HSE06 run on MgVO₂ [No. 12] finished: minimum first-shell distance around Mg = 2.069 Å, longest Mg–neighbour distance in the first coordination sphere = 2.103 Å